Computed values

Formula & Symmetry & Method & Formation energy [eV per atom] \\
\hline
Ti$_{2}$O(PO$_{4}$)$_{2}$ & P$\bar{1}$ & r²SCAN & -2.81 \\
Ag$_{2}$CdSiSeS$_{3}$ & Cm & r²SCAN & -0.53 \\
Ca$_{3}$CuRhO$_{6}$ & C2/c & r²SCAN & -2.17 \\
huntite-type CeSc$_{3}$(BO$_{3}$)$_{4}$ & - & r²SCAN+U & -3.38 \\
LaGaIrO$_{6}$ & P$\bar{3}$1c & r²SCAN & -1.97 \\
AgBiCu$_{2}$F$_{8}$ & I422 & r²SCAN & -1.99 \\
La$_{3}$Bi$_{5}$O$_{12}$ & I$\bar{4}$3m & r²SCAN & -2.25 \\
CaC$_{2}$O$_{2}$N$_{2}$ & R3c & r²SCAN & -1.35 \\
K$_{2}$AlF$_{5}$·H$_{2}$O & Cmcm & r²SCAN & -2.85 \\
NiZr$_{6}$Cl$_{15}$ & Im$\bar{3}$m & r²SCAN & -1.97 \\
CuTiO3 & P-1 & r²SCAN & -2.25 \\
ThCr2Si2-type LaCo2P2 & I4/mmm & r²SCAN & -1.01 \\